r2SCAN on HSE06 geometries predicts that B on Al's site next to a vacancy of Al in wurtzite AlN (P63mc) (charge 0, spin 3/2, about C1 symmetry, nucleus: Al with 4 N at 1.87 to 1.93 Å, 1.93 Å from the atom with the most spin) (remark: the isotropic part lacks core polarization) has a ²⁷Al Fermi contact coupling A_iso of -9.20 MHz and a ²⁷Al anisotropic hyperfine constant b (A∥ = a + 2b) of 0.15 MHz. PBEsol on HSE06 geometries predicts that nitrogen at an interstitial site in α-Al2O3 (R-3c) (charge 0, spin 1/2, about C1 symmetry, nucleus: Al with 5 O at 1.80 to 2.00 Å and 1 N at 2.04 Å, 2.04 Å from the atom with the most spin) (remark: the isotropic part lacks core polarization) has a ²⁷Al Fermi contact coupling A_iso of 55.3 MHz and a ²⁷Al anisotropic hyperfine constant b (A∥ = a + 2b) of 6.94 MHz.